DFT results

In-doped (10$\bar{1}$1)[1$\bar{2}$10] symmetric tilt GB in hcp Ru, most compressed Ru substitutional site, solute coverage 1/0.66 nm⁻² by DFT-r2SCAN (remark: this method missed its lab check) -> solute segregation energy, referenced to a substitutional site in bulk Ru (negative values favour segregation) -0.18 eV